Simulation summary

isolated Al adatom at an Cu-alloyed A-type step edge on Al(111) (Cu in alternate edge sites) / r2SCAN+rVV10 (remark: this method missed its lab check on barriers; the added element's arrangement is assumed) / hop barrier on the terrace at the top of the step: 0.058 eV / migration barrier along the step bottom, by hopping: 0.533 eV / barrier for adatom descent by rolling over the step edge, from the upper-edge site: 0.002 eV / Schwoebel barrier for hopping over the step edge (descent saddle less terrace saddle): 0.004 eV / exchange barrier for interlayer transport down the step, measured from the upper-edge site: 0.002 eV / EES (exchange), descent saddle relative to terrace saddle: 0.004 eV
gaseous GeCl3PH2 / ωB97X-D3(BJ) / μ: 2.30 D
4H-silicon carbide, antisite Si on the C sublattice adjacent to Ti on the Si site (Si_C–Ti_Si), 4H polytype, charge +3, Cs symmetry, local vibrational mode: the 2nd highest of 6, mostly of atoms other than the defect's Si, in a phonon gap / DFT-r2SCAN (remark: the ground state's spin is unsure) / mode KE fraction on one C (1.87 Å from defect Si): 0.23 / mode KE fraction on one C (1.88 Å from defect Si): 0.19 / modal KE fraction (nearby C, higher value of 2): 0.07 / mode KE fraction on one C (1.81 Å from defect Si): 0.04 / normalised kinetic energy distribution (KED) weight of the C atom contributing less to the mode out of 2 nearby: 0.03
TaN (space group Fm-3m), randomly placed Cl atoms on N sites, 12.0 per 100 lattice sites, or 24% of the N sites / DFT-PBEsol (remark: the perfect host distorts too; part may come from the host's own distortion; the lattice partly rebuilt itself on relaxing; a cell changed shape, which a film might not allow; not fully relaxed) / root mean square deviation (RMSD) of atomic positions from the lattice sites: 0.83 angstrom / greatest principal strain in any simulation cell with respect to the perfect crystal of equal volume, uncertain by ≤2 points: 15.7 %
H-adsorbed wurtzite ZnO(10-10) (6.0 atoms/nm², initially bare), reaction 1/2 H2(g) → H(surface), 1.34 nm² cell / rev-vdW-DF2//r2SCAN+rVV10 (remark: not checked against measurements) / mean energy change of the reaction on going from zero to this coverage: -0.30 eV / average ΔE of reaction over the coverage range from 4.5 per nm² to the present coverage: -0.28 eV
H2PO4⁻ attack on a Si(OSiH3)3-OSiH3 cluster representing SiO2 with Si–O bond rupture in aqueous medium, 3 further explicit waters, etchant at 1 mol/L, associative path / LC-ωPBE-D3(BJ)/SMD//B3LYP-D4 (remark: this method missed its lab check) / ΔGRC relative to isolated reactants (T = 25 °C): 24.4 kJ mol⁻¹ / free energy of the Si–O bond-forming transition state TS1 relative to the isolated reactants at 25 °C: 52.2 kJ mol⁻¹ / Gibbs energy of the addition intermediate at 25 °C measured from the isolated reactants: 33.0 kJ mol⁻¹ / free energy of the second transition state (Si–O bond breaking and hydrogen transfer) with respect to the isolated reactants at 25 °C: 51.4 kJ mol⁻¹ / Gibbs energy ΔG of the post-reactive complex relative to the reactants at infinite separation (25 °C): 15.1 kJ mol⁻¹
gallium(III) arsenide (GaAs), antisite Ga on the As sublattice adjacent to Te on the As site (Ga_As–Te_As), in its lowest form at each charge / DD-r2SCAN (remark: the spin is unsure) / lowest principal value of the force dipole tensor at defect charge q = +1, Fermi level at the top of the valence band (positive when it dilates the crystal): 3.0 eV / middle principal elastic dipole moment at charge +1, Fermi level at VBM (sign convention: positive expands the crystal): 12.2 eV / largest principal elastic dipole component, q = +1, Fermi level referenced to and set at the VBM (positive sign for lattice dilation): 13.1 eV
polar orthorhombic hafnia (space group No. 29), Mg on the Hf site adjacent to a vacant O site (Mg_Hf–Vac_O), charge -1, spin 1/2, on the O site with 3 Hf at a mean 2.10 Å, about C1 symmetry, nucleus: O with 2 Hf at 2.00 to 2.08 Å and 1 Mg at 2.12 Å, 3.18 Å from the atom with the most spin / PBEsol on HSE06 geometries (remark: the electron may be partly the host's own) / ¹⁷O Fermi contact term: -22.0 MHz / anisotropic part b of the ¹⁷O hyperfine interaction (A∥ = a_iso + 2b): -2.71 MHz / net spin within the atom's Voronoi cell: 0.039 electrons